{"compound": "BaSr3S4", "space_group": "Pm-3m, No. 221", "method": "r2SCAN+D4+SOC", "cell volume per atom [Å³ per atom]": 29}